First-principles data

[PBEsol] CoSi2 (Fm-3m), randomly placed Ag atoms on Co sites, 2.9 per 100 lattice sites, or 9% of the Co sites: smallest nearest-neighbour separation between silver atoms = 3.78 Å, shortest Ag–Co distance = 3.73 Å, shortest Ag–Si distance = 2.46 Å, smallest nearest-neighbour separation between cobalt atoms = 3.70 Å, shortest Co–Si distance = 2.23 Å, smallest nearest-neighbour separation between silicon atoms = 2.46 Å